Simulation summary

[r²SCAN+rVV10] lithium titanium oxide Li4TiO4 (Cmcm): energy of formation = -2.6 eV/atom
[r2SCAN] praseodymium yttrium oxide PrYO3 (Pnma): energy of formation = -3.7 eV/atom